Simulation summary

- AuLiP2(0 1 0) surface in C2/m, No. 12, slab thickness = 4.8 Å: DFT (r2SCAN) valence band maximum below the vacuum level 4.71 eV
- HgMgTe3Zn(0 1 0) surface in Cm, No. 8, slab thickness = 4.5 Å: PBEsol+D3 valence band maximum below the vacuum level 5.45 eV
- InSnTe in R-3m, No. 166, atomically thin sheet, 1-layer: HSE06+D3(BJ) valence band maximum below the vacuum level 5.05 eV
- BiSb3Se6(0 1 0) surface in P2_1/m, No. 11, slab thickness = 8.0 Å: hybrid DFT (HSE06) valence band maximum below the vacuum level 5.64 eV
- Hf2S3Te in C2/m, No. 12, atomically thin sheet, 3L: r2SCAN+D3(BJ) (remark: doubtful) valence band maximum below the vacuum level 5.23 eV
- As2K2PbSn(11-20) surface in P3m1, No. 156, slab thickness = 6.3 Å: rev-vdW-DF2 valence band maximum below the vacuum level 3.53 eV
- PtS2 in Pbca, sheet, 2 layers: SCAN+rVV10 valence band maximum below the vacuum level 5.67 eV
- Se2TeZn3(0 1 0) surface in Cc, No. 9, slab thickness = 18.4 Å: DFT (r2SCAN) valence band maximum below the vacuum level 5.72 eV
- AlCu2InSe4(1 0 0) surface in I-42m, No. 121, slab thickness = 5.7 Å: DFT (r2SCAN) valence band maximum below the vacuum level 5.12 eV
- Cu2HfSe3(1 1 0) surface in C2/m, No. 12, slab thickness = 3.7 Å: DFT (PBEsol) valence band maximum below the vacuum level 5.43 eV
- Ga3InSSe3, neutral Ga-on-In antisite defect in a sheet, 32-site supercell: DFT (PBEsol) valence band maximum below the vacuum level 5.94 eV
- LaLuO3(11-20) surface in P3m1, No. 156, slab thickness = 3.7 Å: HSE06@PBE valence band maximum below the vacuum level 5.75 eV
- AlAs2Ga2P(0 1 0) surface in Imm2, No. 44, slab thickness = 5.9 Å: hybrid DFT (HSE06) valence band maximum below the vacuum level 5.87 eV
- O8SiSrV2(10-10) surface in P-3, No. 147, slab thickness = 4.6 Å: DFT (r2SCAN) valence band maximum below the vacuum level 7.60 eV
- Li3O4Ta(0 1 0) surface in C2/m, No. 12, slab thickness = 6.1 Å: hybrid DFT (HSE06) valence band maximum below the vacuum level 7.86 eV
- STi(1 0 0) surface in I4_1md, No. 109, slab thickness = 11.2 Å: DFT (PBEsol) valence band maximum below the vacuum level 4.48 eV
- Bi2CaZn2(10-11) surface in P-3m1, No. 164, slab thickness = 7.0 Å: hybrid DFT (HSE06) valence band maximum below the vacuum level 4.46 eV
- Bi3O6Sc(0 1 0) surface in P2_1/c, No. 14, slab thickness = 12.3 Å: DFT (PBEsol) (remark: doubtful: the cell isn't fully relaxed) valence band maximum below the vacuum level 5.38 eV
- BrGaS in Pmn2_1, No. 31, atomically thin sheet, 3L: DFT-LDA valence band maximum below the vacuum level 6.26 eV
- MoSeTe3W, S replacing Te (site 1 of 3) in a sheet, 1-in-18 replacement: TM (remark: doubtful) valence band maximum below the vacuum level 5.06 eV
- Cd2K2O4Sr(0 1 0) surface in C2/m, No. 12, slab thickness = 7.4 Å: hybrid DFT (HSE06) valence band maximum below the vacuum level 4.70 eV
- Ga2Si2Sr(11-20) surface in P-3m1, No. 164, slab thickness = 4.2 Å: MS-PBEl valence band maximum below the vacuum level 3.84 eV
- AlAsGaSb(0 1 0) surface in Pmc2_1, No. 26, slab thickness = 14.4 Å: WC valence band maximum below the vacuum level 4.52 eV
- F2O6P2Ti in P-3m1, No. 164, atomically thin sheet, 2L: mTASK valence band maximum below the vacuum level 8.10 eV